DFT results

crystal & symmetry & method & ⟨V_Bader⟩(Ag) [Å³] & ⟨V_Bader⟩(Au) [Å³] & ⟨V_Bader⟩(V) [Å³] & ⟨V_Bader⟩(S) [Å³] \\
\hline
trigonal AgAuV₂S₄ & P3̄m1 & r2SCAN & 21.3 & 22.1 & 9.2 & 19.2 \\